Computed values

With r2SCAN, we obtain for Hf2TiSnC4 (P3m1, trigonal) an average volume per atom of 15.1 Å^3/atom.
Calculations on AlSnO3 (P-31m, trigonal) with LDA yield an average volume per atom of 13.3 Å^3/atom.